BaGe2As2 (P42mc) by r2SCAN+rVV10 -> barium phonon band centre 73 cm^-1, germanium phonon band centre 181 cm^-1, arsenic phonon band centre 150 cm^-1
FeCo4Al5 (P4/mmm) by r2SCAN -> iron phonon band centre 210 cm^-1, cobalt phonon band centre 231 cm^-1, aluminum phonon band centre 328 cm^-1
Al2 Ca1 P2 (P6_3/mmc) by r2SCAN -> calcium phonon band centre 182 cm^-1, aluminum phonon band centre 277 cm^-1, phosphorus phonon band centre 270 cm^-1
Ca1 Ge4 O9 (C2) by r2SCAN -> calcium phonon band centre 177 cm^-1, germanium phonon band centre 294 cm^-1, oxygen phonon band centre 494 cm^-1
Ba1 Co1 O8 P2 (R-3) by r2SCAN+U -> barium phonon band centre 84 cm^-1, cobalt phonon band centre 348 cm^-1, phosphorus phonon band centre 611 cm^-1, oxygen phonon band centre 509 cm^-1
Cs2 Ga1 Sb2 (Pnma) by r2SCAN+rVV10 -> cesium phonon band centre 51 cm^-1, gallium phonon band centre 154 cm^-1, antimony phonon band centre 97 cm^-1
Ag1 Cu1 Si1 Te4 Zn1 (I-4) by r2SCAN+rVV10 -> silver phonon band centre 89 cm^-1, copper phonon band centre 131 cm^-1, zinc phonon band centre 127 cm^-1, silicon phonon band centre 305 cm^-1, tellurium phonon band centre 115 cm^-1
Cl2 Hg1 O2 Pb2 (C2/m) by r2SCAN+rVV10 -> lead phonon band centre 76 cm^-1, mercury phonon band centre 92 cm^-1, oxygen phonon band centre 381 cm^-1, chlorine phonon band centre 116 cm^-1
rhombohedral praseodymium aluminate by r2SCAN -> praseodymium phonon band centre 139 cm^-1, aluminum phonon band centre 435 cm^-1, oxygen phonon band centre 449 cm^-1
Bi4SnTe7 (P-3m1) by r2SCAN+rVV10 -> bismuth phonon band centre 68 cm^-1, tin phonon band centre 78 cm^-1, tellurium phonon band centre 91 cm^-1
Al1 Mg1 Rh1 Ti1 (F-43m) by r2SCAN -> magnesium phonon band centre 291 cm^-1, titanium phonon band centre 238 cm^-1, rhodium phonon band centre 141 cm^-1, aluminum phonon band centre 281 cm^-1
Ba1 Pd1 Sn3 (I4mm) by r2SCAN -> barium phonon band centre 80 cm^-1, palladium phonon band centre 120 cm^-1, tin phonon band centre 105 cm^-1
MgNiO2 (R-3m) by r2SCAN+U -> magnesium phonon band centre 346 cm^-1, nickel phonon band centre 231 cm^-1, oxygen phonon band centre 438 cm^-1
S1 Sb2 Se2 (R-3m) by r2SCAN+rVV10 -> antimony phonon band centre 93 cm^-1, selenium phonon band centre 119 cm^-1, sulfur phonon band centre 170 cm^-1
ZnMnCrS4 (Imma) by r2SCAN -> zinc phonon band centre 145 cm^-1, manganese phonon band centre 193 cm^-1, chromium phonon band centre 233 cm^-1, sulfur phonon band centre 252 cm^-1
Cl15 Co1 Zr6 (Im-3m) by r2SCAN -> cobalt phonon band centre 284 cm^-1, zirconium phonon band centre 180 cm^-1, chlorine phonon band centre 179 cm^-1
Na2Cd(SO4)2·4H2O (P21/c) by r2SCAN -> sodium phonon band centre 172 cm^-1, cadmium phonon band centre 117 cm^-1, hydrogen phonon band centre 1702 cm^-1, sulfur phonon band centre 672 cm^-1, oxygen phonon band centre 463 cm^-1
Ba3 Cl1 Ga1 S4 (Pnma) by r2SCAN+rVV10 -> barium phonon band centre 83 cm^-1, gallium phonon band centre 198 cm^-1, sulfur phonon band centre 211 cm^-1, chlorine phonon band centre 127 cm^-1
O1 P2 Sr4 (Cmce) by r2SCAN+rVV10 -> strontium phonon band centre 114 cm^-1, phosphorus phonon band centre 188 cm^-1, oxygen phonon band centre 324 cm^-1
Ag2CuP2O7 (C2/c) by r2SCAN -> silver phonon band centre 88 cm^-1, copper phonon band centre 208 cm^-1, phosphorus phonon band centre 623 cm^-1, oxygen phonon band centre 502 cm^-1
arsenic(V) sulfide (As2S5) (C2/c) by r2SCAN+rVV10 -> arsenic phonon band centre 163 cm^-1, sulfur phonon band centre 226 cm^-1
zinc orthoarsenate (Zn3(AsO4)2) (P2_1/c) by r2SCAN -> zinc phonon band centre 174 cm^-1, arsenic phonon band centre 330 cm^-1, oxygen phonon band centre 462 cm^-1
Ge1 O5 Ru1 Sr1 (C2/c) by r2SCAN -> strontium phonon band centre 137 cm^-1, germanium phonon band centre 297 cm^-1, ruthenium phonon band centre 255 cm^-1, oxygen phonon band centre 453 cm^-1
Mg4 N4 Ti1 (P-1) by r2SCAN -> magnesium phonon band centre 314 cm^-1, titanium phonon band centre 365 cm^-1, nitrogen phonon band centre 499 cm^-1
Ag2 Ge1 Hg1 Se1 Te3 (Cm) by r2SCAN+rVV10 -> arithmetic mean of the phonon frequencies 107 cm^-1, equivalent Debye temperature for the first phonon frequency moment 205 K, largest phonon band gap 42 cm^-1, zero-point energy 19.9 meV/atom, specific heat at constant volume at 298 K 0.204 J/(g K)
CsCl-type cobalt monosilicide (Pm-3m) by r2SCAN -> cobalt phonon band centre 215 cm^-1, silicon phonon band centre 311 cm^-1
spinel Lu2MgSe4 by r2SCAN+rVV10 -> lutetium phonon band centre 101 cm^-1, magnesium phonon band centre 235 cm^-1, selenium phonon band centre 144 cm^-1
Na2CrTi2Se6 (P-1) by r2SCAN -> sodium phonon band centre 145 cm^-1, chromium phonon band centre 209 cm^-1, titanium phonon band centre 188 cm^-1, selenium phonon band centre 144 cm^-1
Cu2 Hg1 Se3 Sn1 Te1 (Cm) by r2SCAN+rVV10 -> arithmetic mean of the phonon frequencies 125 cm^-1, equivalent Debye temperature for the first phonon frequency moment 239 K, largest phonon band gap 7 cm^-1, zero-point energy 23.2 meV/atom, specific heat at constant volume at 298 K 0.237 J/(g K)
brannerite-type MnV2O6 (C2/m) by r2SCAN+U -> manganese phonon band centre 173 cm^-1, vanadium phonon band centre 373 cm^-1, oxygen phonon band centre 438 cm^-1
Ca1 In2 (P6_3/mmc) by r2SCAN -> calcium phonon band centre 151 cm^-1, indium phonon band centre 105 cm^-1
Hg1 Mg4 S5 (R3m) by r2SCAN -> magnesium phonon band centre 257 cm^-1, mercury phonon band centre 57 cm^-1, sulfur phonon band centre 236 cm^-1